1. Si(100)-(2×1) with Br-saturated dimers (1 Br on each dimer Si), one impact of a neutral 25 eV Ne atom, incident at 0° to the surface normal, trajectory 0.93 Å from Br (height 2.1 Å above the top) and 0.70 Å from a top-level Si, 0 K slab: DFT (r2SCAN) (remark: not checked against measurements; one trajectory, not a mean) net energy change of the relaxed slab plus any departed species at rest, relative to the pristine slab and the free projectile 5.16 eV
2. F-covered α-cristobalite SiO2(101) (4.9 F atoms/nm²), one impact of a neutral 25 eV Ar atom, normal incidence, aimed 0.1 Å from the highest Si atom, on a line passing 0.72 Å from an F 1.3 Å above the top and 0.10 Å from an Si 0.1 Å below the top, slab at 0 K: r2SCAN+rVV10 on r2SCAN geometries (remark: not checked against measurements; one trajectory, not a mean) net energy change of the relaxed slab plus any departed species at rest, relative to the pristine slab and the free projectile 3.91 eV